{"formula": "Ni2BiTe", "sg": "P-6m2", "xc": "r²SCAN", "magnetic moment [μB per atom]": 0.00}